{"compound": "monoclinic ZnNi₂O₄", "space_group": "Cm", "method": "r²SCAN+U", "energy above the convex hull [meV/atom]": 44, "ρ [g/cm³]": 5.91}